When ordered CuSbSe0.75S0.25Te (Pm) (-2% biaxial strain parallel to (001)) is calculated with r²SCANh, the calculated smallest valence-to-conduction band gap at the same k-point is 1.079 eV.
When NpS (Fm-3m) is calculated with LDA (VWN) (remark: doubtful: the average over energy may be far from the value at the Fermi level itself, and can even change the other way), the electronic density of states near the Fermi level (within about 0.2 eV) is 3.170 states/eV per atom.
When NbS (I41md) is calculated with DFT-LDA, the electronic density of states near the Fermi level (within about 0.2 eV) is 0.547 states/eV per atom, the ⟨vF⟩ is 4.764 10⁵ m/s, the energy relative to the NiAs-type phase is 7.31 meV per atom, the shear modulus (VRH average) is 107.8 GPa, the Hill-averaged Young's modulus is 275.9 GPa and the νH is 0.280.
We ran N12 on Ca4GeTeSe4 (I4/m) and found that its V/N is 26 Å³ per atom.
We ran GGA-PBEsol on Fe5Ni6Al (Immm) (uniaxially strained by +0.75% along [001]) and found that its maximum distance from Ni to its first-shell neighbors is 2.549 Å and its mean transverse normal strain is -0.281 %.
When HNiOF (R3m) (tetrahedral magnetic structure) is calculated with HSE, the largest local magnetic moment (spin contribution) is 1.740 Bohr magnetons and the ΔE with respect to the FM-start solution is 8.072 meV per Ni atom.
We ran GGA-PBEsol on Sr2HfPbO6 (R3) and found that its formation energy is -2.6 eV atom⁻¹.
When Cr3Ir13 (Amm2) is calculated with GGA-PBEsol (remark: doubtful), the net magnetization is 0.0 μB/atom.
We ran PET-OMat-S (machine-learned potential) on FeTi2Te4 (C2/m) and found that its shear modulus (VRH average) is 31.76 GPa, its Hill-averaged Young's modulus is 75.27 GPa, its νH is 0.185, its longitudinal wave speed cL in a polycrystal is 3.507 km s⁻¹, its vt (polycrystal) is 2.180 km s⁻¹ and its Debye temperature (elastic) is 249.8 K.
We ran GGA-PBEsol on SrCaAu2Pb2 (P-3m1) and found that its calculated energy band gap is 0.0 eV.
We ran PET-OMAD-S+D3(BJ) (machine-learned potential) on InAlSe3 (Cmc2_1) (+3% biaxial strain parallel to (010)) and found that its strain energy is 13.89 meV per atom and its average of the two in-plane principal stresses (tension taken as positive) is 2.988 GPa.
When BaPdO3 (P6_3/mmc) is calculated with GGA-PBEsol, the formation energy is -1.5 eV atom⁻¹.
When ordered In0.5Al0.5P0.5Sb0.5 (P-4m2) is calculated with GGA-PBEsol, the shear modulus (VRH average) is 28.89 GPa, the Hill-averaged Young's modulus is 74.59 GPa, the elastic constant C11 is 103.7 GPa, the elastic constant C12 is 30.56 GPa, the elastic constant C13 is 45.57 GPa and the elastic constant C33 is 84.66 GPa.
When Fe3CoNi12 (P4/mmm) is calculated with r²SCAN, the electronic density of states near the Fermi level (within about 0.4 eV) is 0.730 states/eV per atom, the spin polarisation of the electronic states near the Fermi level is -61.85 %, the shear modulus (VRH average) is 104.1 GPa, the Hill-averaged Young's modulus is 268.6 GPa, the elastic constant C11 is 292.0 GPa and the elastic constant C12 is 184.5 GPa.
We ran rVV10 on Sr3Bi2Se4Te2 (R-3m) and found that its incompressibility is 38 GPa.
We ran r²SCAN on Hf4MnPd3 (P4/mmm) (on the lattice of Ti4MnPd3) and found that its incompressibility is 283 GPa.
We ran SevenNet-l3i5 (machine-learned potential) on TiW2Mn (P4/nmm) and found that its formation energy is -0.2 eV atom⁻¹.
When YPdAu4 (F-43m) is calculated with SevenNet-l3i5 (machine-learned potential), the formation energy is -0.5 eV atom⁻¹.
When LuPt5 (P6/mmm) is calculated with GGA-PBEsol, the electronic density of states near the Fermi level (within about 0.2 eV) is 0.755 states/eV per atom.
When La2TiN2Se2 (I4/mmm) is calculated with PET-OMat-S+D3(BJ) (machine-learned potential), the incompressibility is 103 GPa.
We ran r²SCAN+D3(BJ) on Hf2ZrSeTe5 (P3m1) and found that its formation energy is -1.1 eV atom⁻¹.
We ran MN15-L on SnAs2Se2Te2 (I-4m2) (cell parameters taken from SnSb2Se2Te2) (remark: doubtful) and found that its electronic density of states near the Fermi level (within about 0.2 eV) is 0.343 states/eV per atom.
When WTiMoS6 (P3m1) is calculated with rVV10, the electronic density of states near the Fermi level (within about 0.2 eV) is 0.218 states/eV per atom.
We ran WC on RhFe7 (Fm-3m) (on the lattice of RhNi7) and found that its electronic density of states near the Fermi level (within about 0.2 eV) is 1.613 states/eV per atom, its spin polarisation of the electronic states near the Fermi level is 21.50 % and its largest local magnetic moment (spin contribution) is 1.250 Bohr magnetons.